Within r²SCAN, the (100) face of Hf<sub>4</sub>NbC<sub>5</sub> [No. 87] (7.2 Å film) is found to have an average nearest-neighbor distance of 2.167 Å, a height difference between the highest and lowest nuclei in the film of 6.558 Å and a shortest interatomic distance d<sub>min</sub> of 2.066 Å.

A substitutional sulfur impurity at the oxygen site (site 3 of 3) in CaLa<sub>2</sub>ZrO<sub>6</sub> [No. 14] (1 in 24) was studied in HSE, where its length of lattice vector a equals 5.818 Å, its b-axis lattice constant equals 5.963 Å, its cell length c equals 10.49 Å, its mean dopant-site bond length (CN = 4) equals 2.663 Å and its change in average atomic volume equals 3.616 %.

Experimentally, SiO2 (C2/c) has a formation enthalpy of -906 kJ/mol, or -3.13 eV/atom (coesite). Within SevenNet-l3i5+D3(BJ) (machine-learned potential), coesite (SiO2) [C2/c] is found to have a formation enthalpy of -2.81 eV per atom.

Within revTPSS, NbV2S6 [P-31m] is found to have a magnetic moment of 0.26 Bohr magnetons per atom.

Within GGA-PBEsol, Co<sub>5</sub>Ni<sub>2</sub> [No. 12] (remark: without LO-TO splitting) is found to have a highest-frequency Γ mode without LO–TO splitting of 273 cm⁻¹.

The (100) face of Fe<sub>6</sub>Ga<sub>2</sub>Al [No. 12] (7.9 Å film) was studied in GGA-PBEsol, where its maximum site-projected spin moment equals 2.921 μB.

A substitutional arsenic impurity at the selenium site in AgCd<sub>2</sub>GaSe<sub>4</sub> [No. 121] (1 in 16) was studied in r²SCAN, where its total spin moment per cell equals 1 μB and its maximum site-projected spin moment equals 0.268 μB.

Within optB86b-vdW, a substitutional niobium impurity at the vanadium site (site 1 of 3) in V<sub>5</sub>Al [No. 12] (1 in 20) is found to have an average DOS within approximately ±0.4 eV of the Fermi level of 1.113 states/eV per atom.

WHg<sub>2</sub>TlF<sub>6</sub> [No. 71] was studied in HSE (remark: doubtful: it includes the strain energy of another functional's geometry), where its formation enthalpy equals -1.89 eV per atom.

Within GGA-PBEsol, the (100) face of Ba<sub>2</sub>CuO<sub>3</sub> [No. 71] (9.4 Å film) is found to have an electron work function of 2.65 eV.

Within optB86b-vdW, a substitutional germanium impurity at the aluminum site in chalcopyrite silver aluminum selenide (1 in 10) is found to have a total spin moment per cell of 0.925 μB and a maximum site-projected spin moment of 0.131 μB.

Nb<sub>12</sub>Bi<sub>3</sub>Sb [No. 202] was studied in MS2 (remark: doubtful: it includes the strain energy of another functional's geometry), where its mixing energy relative to Nb<sub>3</sub>Bi and Nb<sub>3</sub>Sb in the Pm-3n structure equals 0.362 meV/atom.

The (101) face of Hf<sub>2</sub>Ge [No. 140] (10.2 Å film) was studied in HSE, where its average DOS within approximately ±0.2 eV of the Fermi level equals 0.348 states/eV per atom.

Within LDA, CuInGa<sub>3</sub> [No. 11] (remark: doubtful: it includes the strain energy of another functional's geometry) is found to have a formation enthalpy of 0.01 eV per atom.

Within SOGGA, Au<sub>6</sub>AgSn<sub>5</sub> [No. 6] is found to have an average DOS within approximately ±0.4 eV of the Fermi level of 0.368 states/eV per atom.

Within r²SCAN, the (001) surface of SrPd5Bi2 [Immm] (5.7 Å film) is found to have a calculated band gap E<sub>g</sub> of 0.00 eV.